First-principles data

crystal  space group  method  result
Nb2NiIr5  Amm2  r2SCAN meta-GGA  imaginary part of the interband dielectric function at 0.5 eV 87; imaginary part of the interband dielectric function at 0.75 eV 46; imaginary part of the interband dielectric function at 1 eV 35; imaginary part of the interband dielectric function at 1.25 eV 29; imaginary part of the interband dielectric function at 1.5 eV 31; imaginary part of the interband dielectric function at 2 eV 32
NbNi5Zn4  P4/mmm  r2SCAN meta-GGA  imaginary part of the interband dielectric function at 0.5 eV 81; imaginary part of the interband dielectric function at 0.75 eV 52; imaginary part of the interband dielectric function at 1 eV 35; imaginary part of the interband dielectric function at 1.25 eV 27; imaginary part of the interband dielectric function at 1.5 eV 25; imaginary part of the interband dielectric function at 2 eV 17
SrNi2In3  Cmcm  r2SCAN meta-GGA  imaginary part of the interband dielectric function at 3 eV 13; imaginary part of the interband dielectric function at 5 eV 7.0
Ti2CoNi  P4/mmm  r2SCAN meta-GGA  imaginary part of the interband dielectric function at 0.5 eV 99; imaginary part of the interband dielectric function at 0.75 eV 48; imaginary part of the interband dielectric function at 1 eV 30; imaginary part of the interband dielectric function at 1.25 eV 22; imaginary part of the interband dielectric function at 1.5 eV 16; imaginary part of the interband dielectric function at 2 eV 14